Simulation summary

We ran DFT (PBEsol) on S1 Se1 Sn1 Zn1 in Pmmn, orthorhombic and found that its theoretical density is 5.758 g cm⁻³, its average nearest-neighbor distance is 2.587 Å, its cell length a is 3.809 Å, its b-axis length is 5.596 Å, its c-axis lattice parameter is 7.987 Å and its avg. NN distance at the Zn site (6 neighbors) is 2.647 Å.
We ran DSH on Cs2InH5 in P4/mmm (+2% uniaxial strain along [110], other dimensions held) and found that its calculated minimum vertical band gap is 4.159 eV.
When Cs3Tl2GaO6 in C2/m (-0.75% biaxial strain in the (010) plane) is calculated with hybrid DFT (HSE06), the cell length a is 5.873 Å, the b-axis length is 10.37 Å, the c-axis lattice parameter is 6.892 Å, the theoretical density is 8.027 g cm⁻³, the average nearest-neighbor distance is 2.334 Å and the shortest center-to-vertex distance in the Cs coordination polyhedron is 2.922 Å.
We ran HSE06+D3 on TeSO4 in C2/c and found that its cell length a is 7.870 Å, its b-axis length is 12.61 Å, its c-axis lattice parameter is 5.223 Å, its theoretical density is 3.078 g cm⁻³, its average nearest-neighbor distance is 1.661 Å and its conventional unit cell angle β is 111.4 °.